Crystal, System, Theory, Remark, Transition level ε(+1/-1) measured down from the CBM [eV]
F_O in a-InGaZnO4, at the oxygen site bound to gallium at 1.89 and 1.89 Å and to indium at 2.20 Å before defect formation, r²SCAN, a learned potential made the glass; not checked against measurements; one site in one model, -0.85